Computed values

When WNi6In [#123] is calculated with BEEF-vdW, the E_form is -0.08 eV atom⁻¹. When B3N2P [#44] ((100) plane strained biaxially by -1.5%, remaining dimensions unchanged) is calculated with PBEsol, the calculated minimum vertical band gap is 0.514 eV. We ran MACE-MPA-0+D3(BJ) (machine-learned potential) on SrCaBi4O8 [Cm] and found that its K0 is 34 GPa. When Mn3Rh [Pm-3m] (+0.75% biaxial strain in the (001) plane) is calculated with LDA (VWN), the density of states N(E) averaged over approximately EF ± 0.2 eV is 1.544 states/eV per atom, the ⟨vF⟩ is 3.003 10⁵ m/s and the largest local spin magnetic moment μ_spin is 0.000 μ_B. Experimentally, unstrained Mn3Rh (cubic, Pm-3m) has an ordered moment of 3.5 μB (for Mn, 4.2 K). When Ti5TaAl2C4 [#164] is calculated with MACE-MPA-0 (machine-learned potential), the atomic volume is 12.8 Å³ per atom. When Cs4H2ClBr [P2/m] (at 6 GPa) is calculated with HSE06 (remark: without LO-TO splitting), the ω_max(Γ) is 826 1/cm. We ran PBEsol on CaIrSi3 [#107] (remark: without LO-TO splitting) and found that its ω_max(Γ) is 388 1/cm. We ran r2SCAN+rVV10 on 2H-MoTe2 [P63/mmc] (+1.5% shear strain between [1-100] and [0001]) and found that its mean nearest-neighbour (NN) spacing is 2.719 Å, its shortest Mo–X distance (X in the first shell) is 2.719 Å and its maximum first-shell bond length around molybdenum is 2.722 Å.